First-principles data

formula & symmetry & system & method & remark & result \\
\hline
CrRuIrGa & R3m & - & HSE06 & doubtful & calculated band gap 0.27 eV \\
Ti$_3$ZrSe$_{12}$ & Cm, monoclinic & - & HSE06+D3 & - & volume per atom 22.3 A^3/atom \\
monoclinic NbAlO$_4$ & - & ε_[010] = -1.6%, uniaxial & r2SCAN & - & calculated band gap 4.07 eV \\
monoclinic BaCaAl4O8 & Pm & -2.25% biaxial strain parallel to (100) & rigid-ion Morse (force field) & - & E$_{strained}$ − E$_{unstrained}$ 9.517 meV per atom; average in-plane stress (σ$_{xx}$ + σ$_{yy}$)/2 (tensile > 0) -6.365 GPa \\
Sn$_2$Pd$_2$Y & I4/mmm, tetragonal & fixed YPd$_2$Ge$_2$ cell & PBEsol & - & reflectance at 589 nm 48.44 %; refractive index at 589 nm 1.758; k at 589 nm 2.456; refractive index at 193 nm 1.697; k at 193 nm 1.861 \\
ScB$_{12}$ & Fm$\bar{3}$m, cubic & - & PBEsol+D3(BJ)-ATM & - & DOS within ~0.4 eV of E$_F$ 0.079 states/eV per atom \\
BaTlO3 & Pm-3m & - & MACE-MPA-0 (machine-learned potential) & - & isotropic aggregate V$_P$ 3.944 km s⁻¹; aggregate shear-wave velocity V$_S$ 2.078 km s⁻¹; θ$_D$ from the mean sound velocity 270.8 K \\
Pb$_4$HgSSe$_4$ & I4/m, tetragonal & - & rSCAN & doubtful: it includes the strain energy of another functional's geometry & ΔE$_f$ -0.55 eV atom⁻¹ \\
C$_2$H$_7$N$_3$O$_2$ & P$\bar{1}$, triclinic & P = 3 GPa & r²SCAN+D3(BJ) & - & lowest optical phonon frequency at Γ (imaginary shown as negative) 89.30 1/cm \\
Ni$_7$Fe$_3$ & C2/m, monoclinic & - & PBEsol & - & spin polarization around the Fermi energy -61.40 %; G$_{Hill}$ 104.9 GPa; VRH-averaged elastic modulus E 271.5 GPa; max. atomic spin moment m$_s$ 2.828 Bohr magnetons; Poisson's ratio (Voigt–Reuss–Hill average) 0.294; isotropic aggregate V$_P$ 6.316 km s⁻¹ \\
ThSi2-type BaGe2 & I41/amd & - & PBEsol & - & DOS within ~0.2 eV of E$_F$ 0.372 states/eV per atom; G$_{Hill}$ 24.36 GPa; VRH-averaged elastic modulus E 62.00 GPa; second-order elastic constant C$_{11}$ 68.82 GPa; second-order elastic constant C$_{12}$ 33.86 GPa; second-order elastic constant C$_{13}$ 27.38 GPa \\
Ir$_3$Co & I4/mmm, tetragonal & - & PBEsol & - & magnetic moment per atom 0.31 μB/atom \\
SnIrCoMg & F$\bar{4}$3m, cubic & fixed MgRuIrSn cell & optB88-vdW & - & magnetic moment per atom 0.12 μB/atom \\
Zn$_4$CdO$_5$ & I4/mmm, tetragonal & -1% biaxial strain parallel to (001) & HSE06 & - & cell parameter a 3.093 angstrom; lattice constant c 22.03 angstrom; D$_{calc}$ 7.152 g cm⁻³; ⟨d$_{NN}$⟩ 2.110 angstrom; min. Zn–1NN distance 2.085 angstrom; maximum first-shell bond length around zinc 2.357 angstrom \\
AlPt$_6$Zr & P4/mmm, tetragonal & - & HSE06 & - & second-order elastic constant C$_{33}$ 322.7 GPa; second-order elastic constant C$_{44}$ 125.5 GPa; Poisson's ratio (Voigt–Reuss–Hill average) 0.333; isotropic aggregate V$_P$ 4.580 km s⁻¹; aggregate shear-wave velocity V$_S$ 2.292 km s⁻¹; θ$_D$ from the mean sound velocity 307.8 K \\
AlAg$_2$BaSe$_4$ & I222, orthorhombic & - & r2SCAN & - & DOS within ~0.2 eV of E$_F$ 0.354 states/eV per atom \\